First-principles data

When monoclinic GeP is calculated with r²SCAN, the magnetic moment is 0.00 μB/atom.
We ran r2SCAN+U on inverse spinel Co<sub>2</sub>VO<sub>4</sub> (Imma) (remark: the magnetic order is undecided) and found that its magnetic moment is 0.14 μB/atom. In experiments on Co2VO4 (spinel, Fd-3m), the saturation moment per atom is 0.03 μB.
When Li2TiGeO5 (P-1) is calculated with r²SCAN, the magnetic moment is 0.00 μB/atom.
When rhombohedral ordered Rb<sub>0.5</sub>Na<sub>2.5</sub>As (R-3m) is calculated with r2SCAN+rVV10, the magnetic moment is 0.00 μB/atom.